crystal  space group  theory  remark  highest zone-center phonon [cm⁻¹]
TiO(SeO₃)  P2₁/c  DFT-HSE06  without LO-TO splitting  943
SrCa2Sc6O12  P-3  DFT-HSE06  without LO-TO splitting  669
Ca₅MgP₄  P2₁/m  r2SCAN+rVV10  without LO-TO splitting  369
SrMgZn₄P₄  P3̄m1  DFT-r2SCAN  without LO-TO splitting  328
CuCNO  Cmcm  r2SCAN+rVV10  without LO-TO splitting  2148
NaSnP  R3m  r2SCAN+rVV10  without LO-TO splitting  314
NaMgPO₄  I4̄  DFT-r2SCAN  without LO-TO splitting  1048
KLiBeF₄  R3  r2SCAN+rVV10  without LO-TO splitting  841